First-principles data

Compound, Symmetry, System, Method, Remark, Formation energy [eV per atom], expt.
GdV0.625Ti0.375O3, Pnma, configurationally random alloy, r2SCAN+U, -, -3.36, -
BeSSe (75.4% Se), F-43m, configurationally random alloy, DFT-r2SCAN, -, -1.00, -
MnSe2, R-3m, -, r2SCAN+rVV10, -, -0.68, MnSe2 (Pa-3): formation enthalpy -40 kcal/mol
Hf0.75Mg0.25B2, P6/mmm, configurationally random alloy, DFT-r2SCAN, -, -0.82, -
tetragonal HfO2, -, -, DFT-r2SCAN, -, -3.75, "HfO2 (monoclinic, P21/c): formation enthalpy -1144.7 kJ/mol (298 K)"
Sr3Nb4O12, Im-3, -, DFT-r2SCAN, -, -3.12, -
CrP4, C2/c, -, DFT-r2SCAN, -, -0.32, -
Sc2ZrN2, Immm, -, DFT-r2SCAN, -, -1.68, -
Sn2P2O7, C2/c, -, r2SCAN+rVV10, -, -2.06, -
AgHg2GaSe4, I-42m, -, r2SCAN+rVV10, -, -0.37, -
Ta2O4.667Se0.333, C2/c, random alloy, DFT-r2SCAN, "The cell didn't keep the structure that is given, since its atoms moved up to 0.9 Å from their sites, so its values are those of a distorted form", -2.83, -
Cu0.875Ag0.125GaSe2, I-42d, random alloy, DFT-r2SCAN, -, -0.57, -
Cr2Te2IBr, Pmm2, -, r2SCAN+rVV10, -, -0.62, -
RhPBr2, P3m1, -, r2SCAN+rVV10, -, -0.65, -
Sc0.233Y0.767Ge, Cmcm, configurationally random alloy, DFT-r2SCAN, -, -0.94, -
Sb2S0.312Se2.688, Pnma, configurationally random alloy, r2SCAN+rVV10, -, -0.29, -